{"compound": "AlIrRuTi", "space_group": "P4mm", "system": "+3.6% biaxial strain in (110), no Poisson relaxation", "method": "DFT-r2SCAN", "energy relative to the unstrained cell [meV/atom]": 55.42, "mean in-plane stress, positive in tension [GPa]": 16.77}
{"compound": "cubic rubidium hexabromostannate", "system": "under biaxial strain of +3% in the (110) plane", "method": "DFT (LDA)", "energy relative to the unstrained cell [meV/atom]": 7.813, "mean in-plane stress, positive in tension [GPa]": 1.306}
{"compound": "Al8Co2MgCa", "space_group": "Cmmm", "system": "under biaxial strain of -1% in the (001) plane", "method": "PET-OMat-S (machine-learned potential)", "energy relative to the unstrained cell [meV/atom]": 1.274, "mean in-plane stress, positive in tension [GPa]": -1.199}
{"compound": "Cu2Ni3Co2", "space_group": "Cm", "system": "+1.6% [001] uniaxial strain", "method": "EAM (force field)", "energy relative to the unstrained cell [meV/atom]": 1.168, "uniaxial stress, positive in tension [GPa]": 2.067}
{"compound": "Ga2PbO4", "space_group": "Cc", "system": "under biaxial strain of -1.5% in the (001) plane", "method": "DFT-PBE", "energy relative to the unstrained cell [meV/atom]": 3.134, "mean in-plane stress, positive in tension [GPa]": -1.927}
{"compound": "cristobalite-like GeSe2", "space_group": "I-42d", "system": "-0.8% uniaxial strain along [100]", "method": "DFT-r2SCAN", "remark": "doubtful: it includes the strain energy of another functional's geometry", "energy relative to the unstrained cell [meV/atom]": 0.953}
{"compound": "SnZn2GeO6", "space_group": "R3", "system": "under biaxial strain of -4.5% in the (0001) plane", "method": "DFT-PBE", "energy relative to the unstrained cell [meV/atom]": 55.88, "mean in-plane stress, positive in tension [GPa]": -18.82}
{"compound": "AlInSc2N4", "space_group": "C2/m", "system": "+2.4% [100] uniaxial strain", "method": "PET-OMat-S (machine-learned potential)", "energy relative to the unstrained cell [meV/atom]": 6.354, "uniaxial stress, positive in tension [GPa]": 7.525}
{"compound": "GaAl4N5", "space_group": "R3m", "system": "under biaxial strain of +1.6% in the (0001) plane", "method": "PET-MAD-S 1.6 (machine-learned potential)", "energy relative to the unstrained cell [meV/atom]": 7.790, "mean in-plane stress, positive in tension [GPa]": 7.263}
{"compound": "rutile tin dioxide", "space_group": "P42/mnm", "system": "+1.6% [001] uniaxial strain", "method": "MACE-MPA-0 (machine-learned potential)", "energy relative to the unstrained cell [meV/atom]": 2.531, "uniaxial stress, positive in tension [GPa]": 4.024}
{"compound": "SiO2 (silica)", "space_group": "Pna21", "system": "-1.5% [001] uniaxial strain", "method": "DFT-PBE", "energy relative to the unstrained cell [meV/atom]": 0.786, "uniaxial stress, positive in tension [GPa]": -1.000}
{"compound": "MnFeCo2Ni4", "space_group": "Pmm2", "system": "+1.5% shear strain between [010] and [001]", "method": "PET-OMat-S (machine-learned potential)", "energy relative to the unstrained cell [meV/atom]": 1.019, "shear stress [GPa]": 1.961}
{"compound": "GeSi3O8", "space_group": "C2", "system": "under biaxial strain of -1.5% in the (001) plane", "method": "rigid-ion Morse (force field)", "energy relative to the unstrained cell [meV/atom]": 0.906, "mean in-plane stress, positive in tension [GPa]": -0.721}
{"compound": "Al2PAs", "space_group": "P-4m2", "system": "+1.5% shear strain between [001] and [110]", "method": "PET-MAD-S 1.6 (machine-learned potential)", "energy relative to the unstrained cell [meV/atom]": 0.750, "shear stress [GPa]": 0.798}
{"compound": "Al2Cu", "space_group": "P-3m1", "system": "+1% uniaxial strain along [1-100]", "method": "PET-MAD-S 1.6 (machine-learned potential)", "energy relative to the unstrained cell [meV/atom]": 0.520, "uniaxial stress, positive in tension [GPa]": 1.145}
{"compound": "Pb8SeTe7", "space_group": "C2/m", "system": "+1.6% uniaxial strain along [010]", "method": "PET-MAD-S 1.6 (machine-learned potential)", "energy relative to the unstrained cell [meV/atom]": 0.937, "uniaxial stress, positive in tension [GPa]": 0.546}
{"compound": "ZrHf3S8", "space_group": "C2/m", "system": "+1.6% strain along [001], no Poisson relaxation", "method": "PET-OMat-S+D3(BJ) (machine-learned potential)", "energy relative to the unstrained cell [meV/atom]": 2.317, "uniaxial stress, positive in tension [GPa]": 2.162}
{"compound": "Co7Sc4Ge6", "space_group": "Im-3m", "system": "+1.6% [111] uniaxial strain", "method": "PET-OMAD-S (machine-learned potential)", "energy relative to the unstrained cell [meV/atom]": 2.614, "uniaxial stress, positive in tension [GPa]": 3.820}
{"compound": "Ge3Si5", "space_group": "P3m1", "system": "-3% biaxial strain in the (0001) plane", "method": "DFT (LDA)", "energy relative to the unstrained cell [meV/atom]": 26.90, "mean in-plane stress, positive in tension [GPa]": -7.414}
{"compound": "In4TeSe2S", "space_group": "Fmm2", "system": "under biaxial strain of -1.5% in the (001) plane", "method": "PET-OMat-S (machine-learned potential)", "energy relative to the unstrained cell [meV/atom]": 2.150, "mean in-plane stress, positive in tension [GPa]": -0.787}
{"compound": "double perovskite BYNO", "system": "+1.5% biaxial strain in (110), no Poisson relaxation", "method": "DFT-PBEsol", "energy relative to the unstrained cell [meV/atom]": 7.162, "mean in-plane stress, positive in tension [GPa]": 4.926}
{"compound": "SnPbSSe", "space_group": "Pmm2", "system": "under biaxial strain of -0.75% in the (001) plane", "method": "DFT-PBE", "energy relative to the unstrained cell [meV/atom]": 1.047, "mean in-plane stress, positive in tension [GPa]": -0.693}
{"compound": "Co3Ni4Cu", "space_group": "P4mm", "system": "+2% uniaxial strain along [100]", "method": "PET-OMat-S (machine-learned potential)", "energy relative to the unstrained cell [meV/atom]": 2.952, "uniaxial stress, positive in tension [GPa]": 4.199}
{"compound": "NiCo2FeB4", "space_group": "Pm", "system": "+2% [010] uniaxial strain", "method": "PET-OMat-S (machine-learned potential)", "energy relative to the unstrained cell [meV/atom]": 2.308, "uniaxial stress, positive in tension [GPa]": 4.874}
{"compound": "Ni2Cu3", "space_group": "C2/m", "system": "-3% biaxial strain in the (001) plane", "method": "EAM (force field)", "energy relative to the unstrained cell [meV/atom]": 15.98, "mean in-plane stress, positive in tension [GPa]": -7.731}
{"compound": "AlLuSc2O6", "space_group": "P-6m2", "system": "-3% [0001] uniaxial strain", "method": "PET-OMat-S (machine-learned potential)", "energy relative to the unstrained cell [meV/atom]": 6.960, "uniaxial stress, positive in tension [GPa]": -6.047}
{"compound": "Co4GeSi3", "space_group": "R3", "system": "under biaxial strain of +3% in the (10-10) plane", "method": "PET-OMat-S+D3(BJ) (machine-learned potential)", "energy relative to the unstrained cell [meV/atom]": 22.97, "mean in-plane stress, positive in tension [GPa]": 10.74}
{"compound": "Hf4Co4Ge7", "space_group": "I4/mmm", "system": "under biaxial strain of -0.5% in the (001) plane", "method": "PET-OMat-S (machine-learned potential)", "energy relative to the unstrained cell [meV/atom]": 0.823, "mean in-plane stress, positive in tension [GPa]": -1.760}
{"compound": "Pb2ZrTiO6", "space_group": "Pmm2", "system": "+0.5% biaxial strain in the (010) plane", "method": "LDA+U", "energy relative to the unstrained cell [meV/atom]": 0.523, "mean in-plane stress, positive in tension [GPa]": 1.257}
{"compound": "Ba3CdTa2O9", "space_group": "P-3m1", "system": "+1.5% biaxial strain in the (0001) plane", "method": "SevenNet-0 (machine-learned potential)", "energy relative to the unstrained cell [meV/atom]": 4.692, "mean in-plane stress, positive in tension [GPa]": 3.280}
{"compound": "tetragonal potassium hexabromostannate", "space_group": "P4/mnc", "system": "under biaxial strain of -2.4% in the (001) plane", "method": "MACE-MPA-0 (machine-learned potential)", "energy relative to the unstrained cell [meV/atom]": 1.459, "mean in-plane stress, positive in tension [GPa]": -0.266}
{"compound": "ZnK4CSe", "space_group": "R3m", "system": "under biaxial strain of -1% in the (0001) plane", "method": "DFT-PBE", "energy relative to the unstrained cell [meV/atom]": 0.748, "mean in-plane stress, positive in tension [GPa]": -0.384}